| Compound | Symmetry | System | Functional | Result |
|---|---|---|---|---|
| SnSi3Ge4 | R3m | Al substituting for Sn, 1 in 4 | DFT-PBEsol | density of states within about 0.4 eV of the Fermi level 0.082 states/eV per atom |
| Si3C | Imm2 | B substituting for Si (site 3 of 3), 1 in 24 | DFT-r2SCAN | density of states within about 0.4 eV of the Fermi level 0.094 states/eV per atom |
| NbW₂MoSe₈ | Pmm2, no. 25 | neutral selenium antisite on the tungsten site (site 1 of 2), periodic cell with 24 atoms | DFT-PBE | density of states within about 0.4 eV of the Fermi level 0.447 states/eV per atom |
| Zr3CN2 | Immm | - | DFT-PBE | density of states within about 0.4 eV of the Fermi level 0.285 states/eV per atom; Drude plasma energy (mean over directions) 6.678 eV; resistivity times mean free path, ρλ (mean over directions) 9.562 10⁻¹⁶ Ω m²; energy of mixing from ZrN and ZrC in the Fm-3m structure -42.70 meV/atom |